Calculated properties

ZnMnO3 [R-3]
functional: r²SCAN+U
formation energy per atom: -1.82 eV per atom

AgB3O5 [Pna2_1]
functional: r2SCAN
formation energy per atom: -2.18 eV per atom

Cd3BeS4 [I-42m]
functional: r2SCAN
formation energy per atom: -0.88 eV per atom

PrP5 [P2_1/m]
functional: r2SCAN
formation energy per atom: -0.66 eV per atom

hexagonal Pm2O3
functional: r2SCAN
formation energy per atom: -3.66 eV per atom

NH4VO3 [Pbcm]
functional: r²SCAN+rVV10
formation energy per atom: -1.39 eV per atom
experimental value: formation enthalpy = -1051 kJ/mol (rhombic, 298 K)

Ba3Mn2S6 [I4/mmm]
functional: r²SCAN+rVV10
formation energy per atom: -1.77 eV per atom

DyGa6 [P4/nbm]
functional: r2SCAN
formation energy per atom: -0.35 eV per atom